Simulation summary

crystal  space group  case  method  result
plutonium oxyfluoride (PuOF)  P4/nmm, tetragonal  (001) face, F termination above Pu  r²SCAN  moment within spheres of topmost atoms (Pu) 4.30 μB
wurtz-stannite Cu2HgS4Si  -  (120) face, Si termination above CuS  r²SCAN  filled surface states above valence top 0.24 eV; tensile surface stress averaged over directions 0.0 N/m